crystal; symmetry; functional; remark; magnetic moment [Bohr magnetons per atom]
Ca2TiO4; P21/c; r²SCAN; -; 0.00
Ag2VO4; I-42m; r²SCAN+rVV10; -; 0.00
TlBi; Pm-3m; r²SCAN+rVV10; -; 0.00
ordered NaCaBr1.5Cl1.5; P1; r²SCAN; -; 0.00
RbLiCl2; Cmcm; r²SCAN+rVV10; -; 0.00
LiBa4Sb3O12; Im-3m; r²SCAN; -; 0.00
HBO2; R3; r²SCAN+rVV10; -; 0.00
ErZnGa; P63mc; r²SCAN; 4f moments left out; 0.00
ZrPd3Zn2H; P4/mmm; r²SCAN; -; 0.00
Ba2GaSbO6; Fm-3m; r²SCAN; -; 0.00
YBiV2O8; I-4; r²SCAN; -; 0.00
Hg2SbF7; P2/m; r²SCAN+D4; -; 0.00